Calculated properties

Within MEAM (force field), diamond cubic elemental silicon is found to have a longitudinal wave velocity of the polycrystalline aggregate of 8.921 km/s, a v<sub>t</sub> (polycrystal) of 5.274 km/s and a Debye temperature (elastic) of 641.0 K. In the lab, it shows a longitudinal speed of sound of 9 km/s (cubic), a transverse speed of sound of 5.34 km/s and a Debye temperature of 647 K.